compound, system, theory, remark, ¹⁷O quadrupolar coupling constant C_Q [MHz], η (EFG)
a-InGaZnO₄ cooled at a rate of 270 × 10¹² K/s, "O atom (bonded to 3 In and 1 Zn; 2.96 Å from the defect) at an O vacancy holding one H (charge +1; as H on metal; the missing O was bonded to 1 In, 1 Ga and 1 Zn; nearest metals Ga at 1.8 Å, Zn at 1.9 Å, In at 2.2 Å, Zn at 3.2 Å and Ga at 3.2 Å)", r2SCAN, such values missed their lab check; a learned potential made the glass, 1.84, 0.82